## In3Al2GaS2Se4 in Cm
PBEsol+D3(BJ) results
remark: doubtful: it includes the strain energy of another functional's geometry
formation enthalpy: -0.55 eV/atom

## In2Al5Ga3N10 in Pm
AM05 results
remark: doubtful: it includes the strain energy of another functional's geometry
formation enthalpy: -0.68 eV/atom

## trigonal CoNiCu in P3m1, trigonal
SevenNet-0 (machine-learned potential) results
formation enthalpy: 0.08 eV/atom

## pyrite-type palladium diarsenide
PET-OMAD-S (machine-learned potential) results
formation enthalpy: -0.34 eV/atom

## Mg5Pb in P-62m
PET-MAD-S 1.6 (machine-learned potential) results
formation enthalpy: -0.04 eV/atom

## Fe2CoNi in Cm
GGA-PBE results
formation enthalpy: 0.01 eV/atom

## tetragonal Au2BrCl in I4_1md, tetragonal
SevenNet-0 (machine-learned potential) results
formation enthalpy: -0.25 eV/atom

## Bi2Sb4Te5Se4, 2D sheet
PET-OMAD-S (machine-learned potential) results
formation enthalpy: -0.19 eV/atom

## monoclinic ScNbS2Se2 in C2/m, monoclinic
PBE+D3(BJ) results
formation enthalpy: -1.20 eV/atom

## TiSnO4 in P21/c
GGA-PBE results
formation enthalpy: -2.15 eV/atom

## orthorhombic SnPbZrTiO6 in Pmm2, orthorhombic
DFT-LDA results
remark: doubtful: it includes the strain energy of another functional's geometry
formation enthalpy: -2.69 eV/atom

## rhombohedral Pt2STe in R3m, rhombohedral, 2D sheet, 1-layer slab
DFT-LDA results
formation enthalpy: -0.16 eV/atom

## rhombohedral SrCaIr3O8 in R3m, rhombohedral
optB86b-vdW results
remark: doubtful: it includes the strain energy of another functional's geometry
formation enthalpy: -1.61 eV/atom

## orthorhombic GeAsSe in Pnna, orthorhombic, 2D sheet, 1-layer slab
DFT-LDA results
formation enthalpy: -0.06 eV/atom

## tetragonal Zr2SnGeO8 in I-42m, tetragonal
GGA-PBE results
formation enthalpy: -2.45 eV/atom

## orthorhombic nickel monogermanide
GGA-PBEsol results
remark: doubtful: it includes the strain energy of another functional's geometry
formation enthalpy: -0.37 eV/atom

## rhombohedral Al2O3 (aluminum(III) oxide) in R-3, rhombohedral
GGA-PBEsol results
formation enthalpy: -3.08 eV/atom
experiment: Al2O3 (phase not stated): formation enthalpy = -1669.8 kJ/mol (298 K)

## monoclinic SnPtS4 in C2/m, monoclinic
GGA-PBE results
remark: doubtful: it includes the strain energy of another functional's geometry
formation enthalpy: -0.37 eV/atom

## monoclinic RuCoSi2 in P2_1, monoclinic
GGA-PBE results
remark: doubtful: it includes the strain energy of another functional's geometry
formation enthalpy: -0.50 eV/atom

## litharge (plumbous oxide)
rev-vdW-DF2 results
formation enthalpy: -1.24 eV/atom
experiment: formation enthalpy = -219.1 kJ/mol (red tetragonal)

## orthorhombic Bi2O2IBr in Pmn2_1, orthorhombic
SevenNet-0 (machine-learned potential) results
formation enthalpy: -1.04 eV/atom

## rhombohedral HfZrC2 in R-3m, rhombohedral
GGA-PBE results
remark: doubtful: it includes the strain energy of another functional's geometry
formation enthalpy: -1.00 eV/atom

## BaSrTi2O6 in I4mm
WC results
formation enthalpy: -3.40 eV/atom

## rhombohedral Al2AsSb in R3m, rhombohedral
SevenNet-0 (machine-learned potential) results
formation enthalpy: -0.32 eV/atom